Within r2SCAN, the S<sub>O</sub> defect in monoclinic HfO<sub>2</sub> (O site, CN = 3 (Hf), d<sub>avg</sub> = 2.08 Å, M = 1 μB (q = +1), 0 μB (q = 0)) (remark: it has rearranged away from the named sites; one charge is never the lowest (negative U); such values missed their lab check) is found to have a relaxation energy (charge +1, from the geometry of charge 0) of 0.87 eV, a Huang Rhys factor (charge +1, from the geometry of charge 0) of 24, an effective phonon energy (charge +1, along the +1/0 configuration coordinate) of 28 meV, a relaxation energy (charge 0, from the geometry of charge +1) of 1.23 eV, a Huang Rhys factor (charge 0, from the geometry of charge +1) of 32 and an effective phonon energy (charge 0, along the +1/0 configuration coordinate) of 34 meV.